DFT results

Compound; Symmetry; Method; Remark; Mixing enthalpy with respect to I4/mmm Rb2NiO2 and I4/mmm K2NiO2 [meV/atom]
Ni2RbK3O4; Amm2, no. 38; HSE06; doubtful: it includes the strain energy of another functional's geometry; 6.330
NiRbKO2; Cmcm, no. 63; HSE06; doubtful: it includes the strain energy of another functional's geometry; 6.747